HISS predicts that MnMo5Nb6 (space group Immm) has an electronic DOS in a window of about ±0.4 eV centered on the Fermi energy of 0.568 states/eV per atom.
BLYP gives AlB2-type TiB2 (space group P6/mmm) an electronic DOS in a window of about ±0.4 eV centered on the Fermi energy of 0.144 states/eV per atom.
HISS predicts that copper on the cadmium site in CdO (space group Fm-3m) (1 out of 16) has an electronic DOS in a window of about ±0.4 eV centered on the Fermi energy of 0.000 states/eV per atom, a total spin moment per cell of 1 μB and a maximum local spin moment of 0.780 μB.
HSE06 gives a neutral H interstitial in Zr2NbSi2 (space group P4/mbm) (30-atom cell) an electronic DOS in a window of about ±0.4 eV centered on the Fermi energy of 0.317 states/eV per atom.
HSE12s gives CrNb3 (space group Fm-3m) an electronic DOS in a window of about ±0.4 eV centered on the Fermi energy of 0.928 states/eV per atom.
r²SCAN+SOC predicts that a neutral nickel vacancy (site 1 of 3) in Ni7Nb (space group P-6m2) (24-atom supercell) (remark: doubtful: the average over energy may be far from the value at the Fermi level itself, and can even change the other way) has an electronic DOS in a window of about ±0.4 eV centered on the Fermi energy of 1.353 states/eV per atom.
LDA gives Au3SrBa2O6 (space group C2/m) an electronic DOS in a window of about ±0.4 eV centered on the Fermi energy of 1.097 states/eV per atom.
MS1 gives Sn substituting for Si in Pt3Si (space group Pnma) (1 in 8) an electronic DOS in a window of about ±0.4 eV centered on the Fermi energy of 0.322 states/eV per atom.
r²SCAN gives platinum on the tungsten site in D019 Ir3W (space group P63/mmc) (1 out of 6) an electronic DOS in a window of about ±0.4 eV centered on the Fermi energy of 0.670 states/eV per atom.
r²SCAN predicts that thallium on the indium site in InAg3Mg4 (space group P4/mmm) (1 out of 4) has an electronic DOS in a window of about ±0.4 eV centered on the Fermi energy of 0.256 states/eV per atom.
r²SCAN gives a neutral aluminum vacancy in AlRh7 (space group Fm-3m) (32-atom supercell) an electronic DOS in a window of about ±0.4 eV centered on the Fermi energy of 1.011 states/eV per atom.
r²SCAN predicts that manganese on the titanium site in TaTi2ZrGe2 (space group P4mm) (1 out of 8) (remark: doubtful: the cells may be in different spin or electronic states, so their differences needn't come from the stated change) has an electronic DOS in a window of about ±0.4 eV centered on the Fermi energy of 0.547 states/eV per atom.
r²SCAN gives a neutral tin antisite on the gold site (5-fold site) in Sn4Au3Ba2Ge (space group P-4m2) (30-atom supercell) an electronic DOS in a window of about ±0.4 eV centered on the Fermi energy of 0.325 states/eV per atom.
r²SCAN gives Ni3Ti3HfSi5 (space group Pm) an electronic DOS in a window of about ±0.4 eV centered on the Fermi energy of 0.624 states/eV per atom.
r²SCAN gives a neutral bismuth antisite on the tellurium site (site 1 of 3) in BiSn4Te5 (space group R-3m) (30-atom supercell) an electronic DOS in a window of about ±0.4 eV centered on the Fermi energy of 0.389 states/eV per atom.
LDA predicts that a neutral lanthanum vacancy (next to 3 P and 3 S) in La3P2S (space group P-3m1) (54-atom supercell) (remark: doubtful) has an electronic DOS in a window of about ±0.4 eV centered on the Fermi energy of 0.219 states/eV per atom.